Calculated properties

According to LAK, C4 Hf1 Si1 Zr2(11-20) (space group P3m1, trigonal) (8.6 Å thick layer) (remark: doubtful: it includes the strain energy of another functional's geometry) has a surface energy of 1.4 J/m^2.